{"compound": "monoclinic ZrO2", "space_group": "P21/c", "system": "Ga on Zr's site, charge 0, spin 1/2, about C1 symmetry, nucleus: O with 3 Zr at 2.05 to 2.20 Å, 2.73 Å from the atom with the most spin", "method": "r²SCAN on HSE06 geometries", "remark": "a lower, rearranged state exists; the sign means little, as η is near 1", "nuclear quadrupole coupling constant of ¹⁷O [MHz]": -1.34}
{"compound": "monoclinic hafnia", "system": "La-S pair (LaHf–SO), charge 0, spin 1/2, on the O site with 3 Hf at a mean 2.08 Å, about C1 symmetry, nucleus: O with 3 Hf at 2.09 to 2.23 Å and 1 La at 2.42 Å, 3.01 Å from the atom with the most spin", "method": "r²SCAN on HSE06 geometries", "remark": "this charge is never the stable one", "nuclear quadrupole coupling constant of ¹⁷O [MHz]": 0.88, "site spin magnetisation (Voronoi-cell integration) [electrons]": 0.028}